Computed values

Q: What does r2SCAN give for Mg2Cd3HgSe6 in P3m1 (remark: without LO-TO splitting)?
A: The highest phonon wavenumber at q = 0 (without LO–TO splitting) is 312 cm-1.

Q: What does r2SCAN give for AgCuAl2O4 in P-6m2 ((0001) biaxial strain, ε_∥ = -3.6%, ε_⊥ = 0) (remark: without LO-TO splitting)?
A: The highest phonon wavenumber at q = 0 (without LO–TO splitting) is 894 cm-1.

Task: estimate the PBEsol result for CuMn2As2O8 in P-1 (remark: without LO-TO splitting).
Answer: highest phonon wavenumber at q = 0 (without LO–TO splitting) 802 cm-1

Q: What does PET-OMAD-S (machine-learned potential) give for Ta2NbRu in P4/mmm (-1.5% isotropic strain within the (100) plane) (remark: without LO-TO splitting)?
A: The highest phonon wavenumber at q = 0 (without LO–TO splitting) is 250 cm-1.

Task: estimate the PBEsol result for PdPt2Bi2 in R-3m (-1% isotropic strain within the (0001) plane) (remark: without LO-TO splitting).
Answer: highest phonon wavenumber at q = 0 (without LO–TO splitting) 162 cm-1

Task: estimate the r2SCAN result for Ca2GeO4 in Pbam (remark: without LO-TO splitting).
Answer: highest phonon wavenumber at q = 0 (without LO–TO splitting) 686 cm-1

Q: What does SevenNet-l3i5 (machine-learned potential) give for Au2Pd3In in P-6m2 (remark: without LO-TO splitting)?
A: The highest phonon wavenumber at q = 0 (without LO–TO splitting) is 185 cm-1.

Q: What does r2SCAN give for LaZrCo2Si2 in P-3m1 (remark: without LO-TO splitting)?
A: The highest phonon wavenumber at q = 0 (without LO–TO splitting) is 315 cm-1.

Q: What does r2SCAN give for AgCuAl2S4 in I-4 (remark: without LO-TO splitting)?
A: The highest phonon wavenumber at q = 0 (without LO–TO splitting) is 452 cm-1.

Q: What does PBEsol give for ordered SnSe0.5S1.5 in R-3m (-2.4% isotropic strain within the (0001) plane) (remark: without LO-TO splitting)?
A: The highest phonon wavenumber at q = 0 (without LO–TO splitting) is 312 cm-1.

Task: estimate the HISS result for Zn4SSe2Te in Pmm2 (remark: without LO-TO splitting).
Answer: highest phonon wavenumber at q = 0 (without LO–TO splitting) 299 cm-1

Q: What does r2SCAN give for YCoAl5 in P4/mmm (+3% strain applied along the [100] axis) (remark: without LO-TO splitting)?
A: The highest phonon wavenumber at q = 0 (without LO–TO splitting) is 399 cm-1.

Task: estimate the GFN1-xTB (tight binding) result for Al4P3As in R3m (remark: without LO-TO splitting).
Answer: highest phonon wavenumber at q = 0 (without LO–TO splitting) 423 cm-1

Task: estimate the EAM (force field) result for Pt2Al in Cmc21 (remark: doubtful: it relaxed to a cell whose proportions differ from the given one's by over 8%; without LO-TO splitting).
Answer: highest phonon wavenumber at q = 0 (without LO–TO splitting) 288 cm-1

Q: What does PBEsol give for Na2ZnOTe in P4/mmm (remark: without LO-TO splitting)?
A: The highest phonon wavenumber at q = 0 (without LO–TO splitting) is 451 cm-1.

Task: estimate the MACE-MPA-0 (machine-learned potential) result for NiAs-type AlP in P63/mmc (at 8 GPa) (remark: without LO-TO splitting).
Answer: highest phonon wavenumber at q = 0 (without LO–TO splitting) 335 cm-1